Ca7NbSi2N9 (P2_1/m, No. 11) | r2SCAN | bulk modulus: 108 GPa
SrNi2Cu (R3m, No. 160) | r2SCAN | bulk modulus: 75 GPa
Ta2RhPd (I4/mmm, No. 139) | r2SCAN | bulk modulus: 240 GPa
BaPdPtZn (R3m, No. 160) | r2SCAN | bulk modulus: 58 GPa